| Crystal | Space group | Theory | DOS within ~0.4 eV of EF [states/eV per atom] | Spin polarization around the Fermi energy [%] | Largest local magnetic moment (spin contribution) [μ_B] |
|---|---|---|---|---|---|
| HfZr2VTe8 | P3m1 | LAK | 0.354 | 30.93 | 1.732 |